Computed values

According to RPBE, the (101) face of neodymium nickel antimonide (NdNiSb2) in #129 (remark: on (101), C next to Nd, Ni and Sb, O to Nd) has a barrier to splitting gaseous CO in RPBE of 0.84 eV, a barrier to splitting adsorbed CO in RPBE of 2.10 eV and a transition-state energy for splitting CO in RPBE of 0.84 eV.

According to RPBE, the (110) surface of MnCoNiGe in F-43m (remark: on (110), C next to Co, Mn and Ni, O to Mn and Ni) has a barrier to splitting gaseous CO in RPBE of 1.08 eV, a barrier to splitting adsorbed CO in RPBE of 2.68 eV and a transition-state energy for splitting CO in RPBE of 1.08 eV.